When Ge replacing Al (GeAl) (next to 2 Al, 4 Cu and 4 Ru) in RuCuAl<sub>3</sub> in I4mm, tetragonal (sublattice concentration 1/15) is calculated with DFT (PBE), the unit cell dimension a is 3.185 angstrom, the c is 13.84 angstrom, the ⟨d⟩ from the doped site to its 10 NNs is 2.711 angstrom and the ΔV/V (per-atom volumes) is 0.652 %.

We ran DFT (PBE) on Sn replacing Al (SnAl) in Ga<sub>3</sub>AlN<sub>4</sub> in Pmc2<sub>1</sub>, orthorhombic (sublattice concentration 1/4) and found that its unit cell dimension a is 3.232 angstrom, its b is 11.20 angstrom, its c is 5.267 angstrom, its ⟨d⟩ from the doped site to its 4 NNs is 2.108 angstrom and its ΔV/V (per-atom volumes) is 3.784 %.